First-principles data

single Ta atom adsorbed at the B step edge (triangular microfacet) of Rh(111) | DFT-PBEsol (remark: the adatom is metastable, as it's lower once it enters or rearranges the surface) | d(Rh)_min at the bottom of the step: 2.43 angstrom | Bader charge at the step's foot: 1.16 e | Hirshfeld local magnetic moment magnitude at the bottom of the step: 0.00 μ_B